hydrogenated amorphous silicon nitride (SiN:H) with 20% H (modelled as Si44N62H26), reaction Si-H + NH3 → Si-NH2 + H2 of one molecule with one Si-H bond, at one 1.46 Å bond picked as typical, with the attacked Si bonded to 1 H and 3 N, and the leaving H to 1 Si by r²SCAN+rVV10 (remark: not checked against measurements; the glass is a bond-switching model) -> pre-reaction complex (PRC) formation energy from the free gas molecule and the empty glass host -0.77 eV
SiO₂ (amorphous), reaction Si-O + HF → Si-F + H-O of one molecule with one Si-O bond, at one 1.63 Å bond picked as typical, with the attacked Si bonded to 4 O, and the leaving O to 2 Si at an angle of 128° to the bond by PBE0-D3(BJ) on r²SCAN+rVV10 geometries (remark: not checked against measurements; a learned potential made the glass) -> pre-reaction complex (PRC) formation energy from the free gas molecule and the empty glass host -0.36 eV
organosilicate glass (SiCOH) with one methyl group to three Si (modelled as Si30C10O55H30), reaction Si-CH3 + NH3 → Si-NH2 + CH4 of one molecule with one Si-CH3 bond, at one 1.83 Å bond picked as typical, with the attacked Si bonded to 3 O and 1 C, and the leaving C to 3 H and 1 Si at angles of 109°, 111° and 112° to the bond by r²SCAN+rVV10 (remark: not checked against measurements; the glass is a bond-switching model) -> pre-reaction complex (PRC) formation energy from the free gas molecule and the empty glass host -0.41 eV
phosphosilicate glass with one P to eight Si (modelled as Si32P4O74), reaction P-O + HF → P-F + H-O of one molecule with one P-O bond, at one 1.59 Å bond picked for a low product, with the attacked P bonded to 4 O, and the leaving O to 2 P at an angle of 132° to the bond by r²SCAN on r²SCAN+rVV10 geometries (remark: not checked against measurements; the glass is a bond-switching model) -> pre-reaction complex (PRC) formation energy from the free gas molecule and the empty glass host -0.59 eV